Computed values

[SG4] Ag₂SnBiTe₄ (No. 10), neutral Sn vacancy, supercell of 32 atoms: density of states within about 0.4 eV of the Fermi level = 0.454 states/eV per atom
[optB88-vdW] Hf₄ZrS₉Se (No. 156), neutral S self-interstitial, 45 atoms per supercell, pure elements as reference (remark: doubtful: it includes the strain energy of another functional's geometry): formation energy = 1.23 eV
[r2SCAN meta-GGA] Ba3WO6 (C2/m), (010) surface, 9.1 Å film: ionization energy = 4.99 eV
[SevenNet-l3i5 (machine-learned potential)] CrMo₃C₂N₂ (No. 156): elastic constant C11 = 493.1 GPa, elastic constant C12 = 321.7 GPa, elastic constant C13 = 217.8 GPa, elastic constant C33 = 789.4 GPa, elastic constant C44 = -365.9 GPa
[DFT (PBEsol)] CdSnZn₂Te₄ (No. 82), substitutional In impurity at the Cd site, site fraction 1/4 (remark: doubtful): net spin moment of the cell = 0.499 μB, largest spin moment on one atom = 0.115 μB
[r2SCAN meta-GGA] lithium permanganate (LiMnO₄) (No. 63), neutral Li self-interstitial, supercell of 48 atoms: calculated widest gap near the Fermi level = 1.697 eV, calculated gap between filled and empty levels = 0.000 eV
[N12] HfNb₃O₆ (No. 148), substitutional As impurity at the O site (3-fold site), site fraction 1/24: net spin moment of the cell = 0.994 μB, largest spin moment on one atom = 0.214 μB
[r2SCAN meta-GGA] SrPdAuGa2 (Cmme), neutral Pd-on-Ga antisite (4-fold site), 30-atom cell: mean outward shift of the defect site's first shell of neighbours = 0.124 Å, largest shift of a host atom = 0.203 Å
[MACE-MPA-0 (machine-learned potential)] Ba₃Nb₂S₇ (No. 139), neutral Ba vacancy (12-fold site), 24 atoms per supercell, pure elements as reference: formation energy = 4.52 eV
[r2SCAN meta-GGA] SbAs₃Se₈ (No. 8) (remark: doubtful: it includes the strain energy of another functional's geometry): formation energy = -0.10 eV/atom
[r2SCAN meta-GGA] Sn4GeS4Se (Cm), Al substituting for Sn (site 1 of 4), 1 in 12 (remark: doubtful: it includes the strain energy of another functional's geometry): substitution energy = -0.22 eV
[r2SCAN meta-GGA] MgHf₄N₅ (No. 87), (001)-oriented surface, t_film = 8.9 Å: work function = 1.72 eV
[r2SCAN meta-GGA] Ti₂TaRh₃ (No. 123), (110)-oriented surface, t_film = 6.2 Å: surface energy = 2.18 J/m2
[rMS-RPBEl] W₂Ag₂CuAl₃ (No. 99), neutral Cu on the W site (next to 4 Ag and 8 Al), 32 atoms per supercell, pure elements as reference (remark: doubtful: it includes the strain energy of another functional's geometry): formation energy = -1.09 eV
[SevenNet-l3i5 (machine-learned potential)] Hf₃Fe₂Ni (No. 123), substitutional Pt impurity at the Ni site, site fraction 1/4: substitution energy = -0.98 eV
[DFT (PBEsol)] CaYRh₄Ge₄ (No. 65): density of states within about 0.4 eV of the Fermi level = 0.433 states/eV per atom
[DFT (PBEsol)] CdZn₄Te₅ (No. 8), neutral Zn vacancy (site 4 of 4), 30 atoms per supercell, pure elements as reference: formation energy = 2.23 eV
[r2SCAN meta-GGA] HfTi3Zr8N4 (C2/m): formation energy = -1.06 eV/atom
[PBEsol+D3(BJ)] BeZnTe2 (Cm), (010) surface, 10.3 Å film: electron affinity = 3.22 eV
[r2SCAN+D3(BJ)] In₄Ga₂Te₃Se₃ (No. 156): lattice constant a = 4.091 Å, lattice constant c = 25.55 Å
[HSE06 hybrid DFT] Mg₃CdO₄ (No. 31), substitutional Ca impurity at the Mg site (site 2 of 2), site fraction 1/12: calculated widest gap near the Fermi level = 3.654 eV, calculated gap between filled and empty levels = 3.654 eV
[PET-OMAD-S (machine-learned potential)] GeBi₄STe₆ (No. 164), substitutional Sn impurity at the Bi site (next to 6 Te), site fraction 1/12 (remark: doubtful: it includes the strain energy of another functional's geometry): substitution energy = -0.05 eV
[r2SCAN-L] TaSnSSe3 (P3m1), Bi substituting for S, 1 in 4: density of states within about 0.4 eV of the Fermi level = 0.323 states/eV per atom
[r2SCAN meta-GGA] dilithium sulfide (Li₂S) (No. 62), (010)-oriented surface, t_film = 7.5 Å: ionization energy = 4.94 eV